DFT results

amorphous In2O3, O atom (neighbours In at 2.13 Å (which has 5 O), In at 2.15 Å (6 O), In at 2.51 Å (6 O), In at 2.54 Å (6 O); 1.97 Å from the defect) at an O vacancy (charge +2; the missing O was bonded to 4 In; nearest metals In at 2.0 Å, In at 2.4 Å, In at 2.5 Å, In at 2.7 Å and In at 3.2 Å), 1 eV broadening, energy scale calibrated to ZnO's measured peak by r²SCAN with a full core hole (remark: not checked against measurements; a learned potential made the glass; includes a lasting rearrangement of the glass) -> peak cross-section of the O K-edge absorption (1st of 3 peaks) 1.37 Mb, peak cross-section of the O K-edge absorption (2nd of 3 peaks) 0.69 Mb, peak cross-section of the O K-edge absorption (3rd of 3 peaks) 0.48 Mb
SiH4 adsorbed on O-precovered Ru(0001) with 11.8 O atoms per nm², A = 1.02 nm² by optB88-vdW//rev-vdW-DF2 (remark: the same calculation in rev-vdW-DF2 missed its lab check on clean surfaces; it may split as it lands) -> adsorption energy (negative if bound) -0.30 eV
monoclinic As2Se3 in P21/c, B on As's site, on the 4e site with 3 Se neighbours at a mean 2.42 Å, with the pure elements as reservoirs by HSE06 (remark: a lower state may be missing; not checked against measurements) -> formation energy with Fermi level at valence band top (charge -2) 4.67 eV
the reaction CH2C* → CH2* + C* on Mo(111) by rev-vdW-DF2 -> C-C distance in the transition state (breaking bond) 2.04 Å, magnitude of the transition state's imaginary frequency (rigid slab) 379 cm-1, net Bader charge on the adsorbate in the transition state -1.60 e, zero-point correction to the forward barrier -0.10 eV
interstitial H in amorphous InGaZnO4 of low density (4.75 g/cm³), 168-atom sample no. 1 by DD-PBE0 + transition-state theory with r²SCAN prefactors (remark: a learned potential made the glass; the activation energy is too high, to judge by measurements) -> log10 of the defect's diffusivity in cm²/s (charge +1, at 100 °C) -16.4, log10 of the defect's diffusivity in cm²/s (charge +1, at 200 °C) -13.3, log10 of the defect's diffusivity in cm²/s (charge +1, at 300 °C) -11.4, log10 of the defect's diffusivity in cm²/s (charge +1, at 400 °C) -10.0
monoclinic HfO2 in P21/c, iridium at an interstitial site, charge +1, atom: Hf with 7 O at 2.08 to 2.24 Å and 1 Ir at 2.54 Å, 2.5 Å from the defect by HSE06 ΔSCF on r²SCAN geometries (remark: such values missed their lab check, which had only other elements; the frozen core may make Hf's shifts 10 to 20% too large) -> core-level Hf 4f binding-energy shift (relative to the perfect crystal) -0.04 eV
aqueous half-reaction [MoCl5(H2O)] + e⁻ ⇌ [MoCl5(H2O)]⁻ by ωB97M-V/C-PCM//B3LYP-D4 with no outer waters and a literature proton hydration energy (remark: the same calculation in ωB97M-V/SMD missed its lab check) -> standard reduction potential vs SHE 2.18 V
Ge-doped InGaZnO4 (R3m, 25% of In sites substituted, 3.1×10²¹ cm⁻³), Ga and Zn on separate crystal planes, periodically arranged neutral dopants, cell fixed to the undoped r2SCAN one, spin-orbit interaction omitted by LAK on r²SCAN geometries (remark: not checked against measurements) -> Fermi level above the conduction band edge (undoped host with as many electrons in rigid bands) 1.952 eV, density of states at the Fermi level (undoped host with as many electrons in rigid bands) 3.4e+21 per eV per cm³
CdTe in F-43m, in tension along [100], other stresses relaxed by r2SCAN (remark: not checked against measurements; approximate; only a few wavevectors were tested) -> true stress at the first instability (an elastic one) 10.7 GPa, engineering tensile strain at the first instability 30.0 %
the gas-phase ion-pair formation e⁻ + BMe2(OSiMe3) → BMe2⁺ + OSiMe3⁻ + e⁻ by B2GP-PLYP-D3(BJ)//ωB97X-D3(BJ) (remark: not checked against measurements) -> thermochemical threshold energy at 0 K 9.47 eV
amorphous oxide with a metal composition of In:Ga:Zn = 2:1:1, In atom (bonded to 6 O at 2.09 to 2.36 Å), defect-free, melt-quenched sample 7 by r²SCAN with semicore states (remark: such values missed their lab check, which had only other elements; a learned potential made the glass) -> quadrupole coupling C_Q of ¹¹⁵In 135 MHz
oxyvanite (V3O5) by r²SCAN+rVV10//rev-vdW-DF2 (remark: not checked against measurements; open d shells are described poorly without a U) -> harmonic enthalpy of formation at 298 K (from solid V and O2 gas at 1 bar) -2.725 eV/atom